DFT results

Compound; Space group; Case; Functional; Result
LiTlS; P4/nmm; N on S's site; r2SCAN+rVV10 with HSE06 band edges; "no-phonon line energy for electron trapping by the defect in charge state 0 0.83 eV; reorganization energy for electron capture by the q = 0 defect 0.43 eV; mean energy of the phonons coupled to electron capture by a center of charge 0 35 meV; lower bound on the electron–phonon coupling strength (Huang–Rhys S) for electron capture at defect charge 0 12.1; classical barrier for nonradiative electron capture in the 0 charge state 0.09 eV; PL band maximum ħω_max for radiative capture of a CBM electron in charge state 0 0.40 eV"
MgMnP4O12; C2/c, No. 15; at 300 K; r2SCAN+U; "four-phonon scattering as a percentage of all scattering of heat-carrying phonons 30; coherence contribution to lattice thermal conductivity in percent 25"
NaCl2F8; C2/c, No. 15; -; DFT-r2SCAN; calculated energy band gap 0.64 eV
Ti4FeCo5; P4/mmm, No. 123; -; r2SCAN+SOC; "m_L(Fe) with spins along the c direction 0.050 μ_B; orbital magnetic moment of iron with spins along the a axis 0.052 μ_B"